CaGeO6Pt (P-31c, #163) was studied in r²SCAN, where its root-mean-square displacement of Ca along one axis at 298 K equals 0.083 Å, its root-mean-square displacement of Pt along one axis at 298 K equals 0.060 Å, its root-mean-square displacement of Ge along one axis at 298 K equals 0.070 Å and its root-mean-square displacement of O along one axis at 298 K equals 0.083 Å. Within r²SCAN, Al7Mg5O16 (P2/m, #10) is found to have a root-mean-square displacement of Mg along one axis at 298 K of 0.067 Å, a root-mean-square displacement of Al along one axis at 298 K of 0.062 Å and a root-mean-square displacement of O along one axis at 298 K of 0.066 Å. AgBaBiCa (F-43m, #216) was studied in r2SCAN+rVV10, where its root-mean-square displacement of Ba along one axis at 298 K equals 0.124 Å, its root-mean-square displacement of Ca along one axis at 298 K equals 0.136 Å, its root-mean-square displacement of Ag along one axis at 298 K equals 0.186 Å and its root-mean-square displacement of Bi along one axis at 298 K equals 0.121 Å. Within r²SCAN, Al4Mo (Cm, #8) is found to have a root-mean-square displacement of Mo along one axis at 298 K of 0.055 Å and a root-mean-square displacement of Al along one axis at 298 K of 0.085 Å. Within r²SCAN, Ca2GaRuO6 (P21/c) is found to have a root-mean-square displacement of Ca along one axis at 298 K of 0.080 Å, a root-mean-square displacement of Ga along one axis at 298 K of 0.062 Å, a root-mean-square displacement of Ru along one axis at 298 K of 0.052 Å and a root-mean-square displacement of O along one axis at 298 K of 0.078 Å. sodalite-type Al3BrGe3Li4O12 was studied in r²SCAN, where its root-mean-square displacement of Li along one axis at 298 K equals 0.123 Å, its root-mean-square displacement of Al along one axis at 298 K equals 0.080 Å, its root-mean-square displacement of Ge along one axis at 298 K equals 0.078 Å, its root-mean-square displacement of O along one axis at 298 K equals 0.095 Å and its root-mean-square displacement of Br along one axis at 298 K equals 0.141 Å. Within r2SCAN+rVV10, CsS2V (C2/c, #15) is found to have a root-mean-square displacement of Cs along one axis at 298 K of 0.151 Å, a root-mean-square displacement of V along one axis at 298 K of 0.116 Å and a root-mean-square displacement of S along one axis at 298 K of 0.137 Å. Within r²SCAN, O6Rh2Sr3 (R-3c, #167) is found to have a root-mean-square displacement of Sr along one axis at 298 K of 0.076 Å, a root-mean-square displacement of Rh along one axis at 298 K of 0.062 Å and a root-mean-square displacement of O along one axis at 298 K of 0.080 Å. Within r²SCAN, F6InPt (P-1, #2) is found to have a root-mean-square displacement of Pt along one axis at 298 K of 0.096 Å, a root-mean-square displacement of In along one axis at 298 K of 0.102 Å and a root-mean-square displacement of F along one axis at 298 K of 0.135 Å. H4Mg3O9Si2 (P6_3cm, #185) was studied in r2SCAN+rVV10, where its root-mean-square displacement of Mg along one axis at 298 K equals 0.081 Å, its root-mean-square displacement of H along one axis at 298 K equals 0.165 Å, its root-mean-square displacement of Si along one axis at 298 K equals 0.068 Å and its root-mean-square displacement of O along one axis at 298 K equals 0.085 Å. Al2Ge2O7 (C2/c) was studied in r²SCAN, where its root-mean-square displacement of Al along one axis at 298 K equals 0.065 Å, its root-mean-square displacement of Ge along one axis at 298 K equals 0.064 Å and its root-mean-square displacement of O along one axis at 298 K equals 0.087 Å. Sr6Te3SeS2 (C2/m) was studied in r2SCAN+rVV10, where its root-mean-square displacement of Sr along one axis at 298 K equals 0.102 Å, its root-mean-square displacement of Te along one axis at 298 K equals 0.099 Å, its root-mean-square displacement of Se along one axis at 298 K equals 0.099 Å and its root-mean-square displacement of S along one axis at 298 K equals 0.102 Å. Within r²SCAN, Cr2(CN2)3 (chromium carbodiimide) (R-3c, #167) is found to have a root-mean-square displacement of Cr along one axis at 298 K of 0.068 Å, a root-mean-square displacement of C along one axis at 298 K of 0.079 Å and a root-mean-square displacement of N along one axis at 298 K of 0.087 Å. BaLaTe4 (C2/m, #12) was studied in r2SCAN+rVV10, where its root-mean-square displacement of Ba along one axis at 298 K equals 0.117 Å, its root-mean-square displacement of La along one axis at 298 K equals 0.106 Å and its root-mean-square displacement of Te along one axis at 298 K equals 0.117 Å. Within r²SCAN, La2SiO5 (P21/c) is found to have a root-mean-square displacement of La along one axis at 298 K of 0.075 Å, a root-mean-square displacement of Si along one axis at 298 K of 0.069 Å and a root-mean-square displacement of O along one axis at 298 K of 0.093 Å. Within r²SCAN, LaLi2NaP2 (P-3m1, #164) is found to have a root-mean-square displacement of Na along one axis at 298 K of 0.119 Å, a root-mean-square displacement of Li along one axis at 298 K of 0.127 Å, a root-mean-square displacement of La along one axis at 298 K of 0.083 Å and a root-mean-square displacement of P along one axis at 298 K of 0.086 Å. Hf2Ni (I4/mcm, #140) was studied in r²SCAN, where its root-mean-square displacement of Hf along one axis at 298 K equals 0.084 Å and its root-mean-square displacement of Ni along one axis at 298 K equals 0.086 Å. Within r2SCAN+rVV10, AgAlSTe (Cc, #9) is found to have a root-mean-square displacement of Ag along one axis at 298 K of 0.170 Å, a root-mean-square displacement of Al along one axis at 298 K of 0.113 Å, a root-mean-square displacement of Te along one axis at 298 K of 0.120 Å and a root-mean-square displacement of S along one axis at 298 K of 0.119 Å. Within r²SCAN, Ge9Pd25 (P-3, #147) is found to have a root-mean-square displacement of Pd along one axis at 298 K of 0.099 Å and a root-mean-square displacement of Ge along one axis at 298 K of 0.092 Å. Within r²SCAN, LaOS (Cmce, #64) is found to have a root-mean-square displacement of La along one axis at 298 K of 0.073 Å, a root-mean-square displacement of O along one axis at 298 K of 0.086 Å and a root-mean-square displacement of S along one axis at 298 K of 0.099 Å. Within r2SCAN+rVV10, ordered Mg0.5Zn0.5Te (P3m1, #156) is found to have a root-mean-square displacement of Mg along one axis at 298 K of 0.137 Å, a root-mean-square displacement of Zn along one axis at 298 K of 0.133 Å and a root-mean-square displacement of Te along one axis at 298 K of 0.119 Å. Within r²SCAN, HoWB4 (Pbam) is found to have a root-mean-square displacement of Ho along one axis at 298 K of 0.052 Å, a root-mean-square displacement of W along one axis at 298 K of 0.041 Å and a root-mean-square displacement of B along one axis at 298 K of 0.060 Å. Within r2SCAN+U, Ba3MnRu2O9 (P-3m1) is found to have a root-mean-square displacement of Ba along one axis at 298 K of 0.075 Å, a root-mean-square displacement of Mn along one axis at 298 K of 0.074 Å, a root-mean-square displacement of Ru along one axis at 298 K of 0.053 Å and a root-mean-square displacement of O along one axis at 298 K of 0.085 Å. Within r²SCAN, O2SScY (P4mm, #99) is found to have a root-mean-square displacement of Y along one axis at 298 K of 0.074 Å, a root-mean-square displacement of Sc along one axis at 298 K of 0.070 Å, a root-mean-square displacement of O along one axis at 298 K of 0.080 Å and a root-mean-square displacement of S along one axis at 298 K of 0.097 Å.